Calculated properties

Compound  Symmetry  System  Method  Remark  Result
tetragonal lutetium palladium silicide LuPd$_2$Si$_2$  No. 139  (100) surface orientation, in-plane transport direction orthogonal to [010], no grain boundaries, purely diffuse surface scattering  r2SCAN + a Boltzmann size-effect model  not checked against measurements; its bulk resistivity comes from a calculation that missed its lab check  electrical resistivity as a 5 nm thin film at 295 K 14.7 uOhm cm; electrical resistivity as a 10 nm thin film at 295 K 12.1 uOhm cm; electrical resistivity as a 20 nm thin film at 295 K 10.7 uOhm cm
anti-NiAs-type RhB  -  Fuchs–Sondheimer p = 0, no grain-boundary scattering, averaged over orientations  r2SCAN + a Boltzmann size-effect model  not checked against measurements; its bulk resistivity comes from a calculation that missed its lab check  electrical resistivity as a 5 nm thin film at 295 K 24.5 uOhm cm; electrical resistivity as a 10 nm thin film at 295 K 16.7 uOhm cm; electrical resistivity as a 20 nm thin film at 295 K 12.3 uOhm cm; electrical resistivity as a 50 nm thin film at 295 K 9.41 uOhm cm
hexagonal Pd$_2$Si  -  Fuchs–Sondheimer p = 0, no grain-boundary scattering, averaged over orientations  r2SCAN + a Boltzmann size-effect model  not checked against measurements; its bulk resistivity comes from a calculation that missed its lab check; the phonons aren't converged  electrical resistivity as a 5 nm thin film at 295 K 41.1 uOhm cm; electrical resistivity as a 10 nm thin film at 295 K 31.9 uOhm cm; electrical resistivity as a 20 nm thin film at 295 K 27.0 uOhm cm; electrical resistivity as a 50 nm thin film at 295 K 24.2 uOhm cm
θ-Ga$_2$Cu  -  monocrystalline with (001) top facet, current flow along [100], zero surface specularity  r2SCAN + a Boltzmann size-effect model  not checked against measurements; its bulk resistivity comes from a calculation that missed its lab check  electrical resistivity as a 5 nm thin film at 295 K 12.1 uOhm cm; electrical resistivity as a 10 nm thin film at 295 K 9.35 uOhm cm; electrical resistivity as a 20 nm thin film at 295 K 7.84 uOhm cm
tetragonal Ta-Be compound Ta$_2$Be  No. 140  (101) surface orientation, in-plane transport direction orthogonal to [11-1], no grain boundaries, purely diffuse surface scattering  r2SCAN + a Boltzmann size-effect model  not checked against measurements; its bulk resistivity comes from a calculation that missed its lab check  electrical resistivity as a 5 nm thin film at 295 K 47.8 uOhm cm; electrical resistivity as a 10 nm thin film at 295 K 40.6 uOhm cm; electrical resistivity as a 20 nm thin film at 295 K 37.1 uOhm cm
cubic osmium silicide OsSi  No. 221  Fuchs–Sondheimer p = 0, no grain-boundary scattering, averaged over orientations  PBEsol + a Boltzmann size-effect model  not checked against measurements; its bulk resistivity comes from a calculation that missed its lab check  electrical resistivity as a 5 nm thin film at 295 K 18.3 uOhm cm; electrical resistivity as a 10 nm thin film at 295 K 12.0 uOhm cm; electrical resistivity as a 20 nm thin film at 295 K 8.42 uOhm cm; electrical resistivity as a 50 nm thin film at 295 K 5.94 uOhm cm
B2 AlPd  No. 221  monocrystalline with (111) top facet, current flow along [10-1], zero surface specularity  r2SCAN + a Boltzmann size-effect model  not checked against measurements; its bulk resistivity comes from a calculation that missed its lab check  electrical resistivity as a 5 nm thin film at 295 K 15.9 uOhm cm; electrical resistivity as a 10 nm thin film at 295 K 11.7 uOhm cm; electrical resistivity as a 20 nm thin film at 295 K 9.47 uOhm cm
tetragonal hafnium silicide Hf$_2$Si  No. 140  (111) surface orientation, in-plane transport direction orthogonal to [10-1], no grain boundaries, purely diffuse surface scattering  r2SCAN + a Boltzmann size-effect model  not checked against measurements; its bulk resistivity comes from a calculation that missed its lab check  electrical resistivity as a 5 nm thin film at 295 K 60.1 uOhm cm; electrical resistivity as a 10 nm thin film at 295 K 45.8 uOhm cm; electrical resistivity as a 20 nm thin film at 295 K 38.0 uOhm cm
orthorhombic Ni-Sn compound Ni$_3$Sn  No. 59  top surface (010), transport along [100], monocrystalline, completely diffuse boundary scattering, cell chosen with a < b  r2SCAN + a Boltzmann size-effect model  not checked against measurements; its bulk resistivity comes from a calculation that missed its lab check  electrical resistivity as a 5 nm thin film at 295 K 15.9 uOhm cm; electrical resistivity as a 10 nm thin film at 295 K 11.5 uOhm cm; electrical resistivity as a 20 nm thin film at 295 K 9.12 uOhm cm
cubic Au-Sc-Al compound Au$_2$ScAl  No. 225  monocrystalline with (001) top facet, current flow along [110], zero surface specularity  r2SCAN + a Boltzmann size-effect model  not checked against measurements; its bulk resistivity comes from a calculation that missed its lab check; the phonons aren't converged; the lattice has imaginary phonons at 295 K in one or more functionals  electrical resistivity as a 5 nm thin film at 295 K 50.0 uOhm cm; electrical resistivity as a 10 nm thin film at 295 K 46.0 uOhm cm; electrical resistivity as a 20 nm thin film at 295 K 44.2 uOhm cm
tetragonal Mg-Al compound MgAl$_2$  No. 141  Fuchs–Sondheimer p = 0, no grain-boundary scattering, averaged over orientations  PBEsol + a Boltzmann size-effect model  not checked against measurements; its bulk resistivity comes from a calculation that missed its lab check  electrical resistivity as a 5 nm thin film at 295 K 12.6 uOhm cm; electrical resistivity as a 10 nm thin film at 295 K 9.31 uOhm cm; electrical resistivity as a 20 nm thin film at 295 K 7.48 uOhm cm; electrical resistivity as a 50 nm thin film at 295 K 6.36 uOhm cm
OsAl  Pm-3m  (001) top surface, current along [100], single crystal with fully diffuse surfaces  r2SCAN + a Boltzmann size-effect model  not checked against measurements; its bulk resistivity comes from a calculation that missed its lab check  electrical resistivity as a 5 nm thin film at 295 K 9.88 uOhm cm; electrical resistivity as a 10 nm thin film at 295 K 8.19 uOhm cm; electrical resistivity as a 20 nm thin film at 295 K 7.30 uOhm cm
purple plague (Al$_2$Au)  No. 225  (111) surface orientation, in-plane transport direction orthogonal to [10-1], no grain boundaries, purely diffuse surface scattering  r2SCAN + a Boltzmann size-effect model  not checked against measurements; its bulk resistivity comes from a calculation that missed its lab check  electrical resistivity as a 5 nm thin film at 295 K 17.8 uOhm cm; electrical resistivity as a 10 nm thin film at 295 K 11.8 uOhm cm; electrical resistivity as a 20 nm thin film at 295 K 8.71 uOhm cm
β-PbLi  -  (001) surface orientation, in-plane transport direction orthogonal to [100], no grain boundaries, purely diffuse surface scattering  PBEsol + a Boltzmann size-effect model  not checked against measurements; its bulk resistivity comes from a calculation that missed its lab check; the phonons aren't converged; the lattice has imaginary phonons at 295 K in one or more functionals  electrical resistivity as a 5 nm thin film at 295 K 16.8 uOhm cm; electrical resistivity as a 10 nm thin film at 295 K 14.7 uOhm cm; electrical resistivity as a 20 nm thin film at 295 K 13.6 uOhm cm
Pt2Mo-type VNi2  Immm  (010) top surface, current along [100], single crystal with fully diffuse surfaces  r2SCAN + a Boltzmann size-effect model  not checked against measurements; its bulk resistivity comes from a calculation that missed its lab check  electrical resistivity as a 5 nm thin film at 295 K 13.6 uOhm cm; electrical resistivity as a 10 nm thin film at 295 K 11.3 uOhm cm; electrical resistivity as a 20 nm thin film at 295 K 10.2 uOhm cm
Cu2ScAl  Fm-3m  (111) top surface, current along [10-1], single crystal with fully diffuse surfaces  r2SCAN + a Boltzmann size-effect model  not checked against measurements; its bulk resistivity comes from a calculation that missed its lab check  electrical resistivity as a 5 nm thin film at 295 K 30.1 uOhm cm; electrical resistivity as a 10 nm thin film at 295 K 21.7 uOhm cm; electrical resistivity as a 20 nm thin film at 295 K 17.2 uOhm cm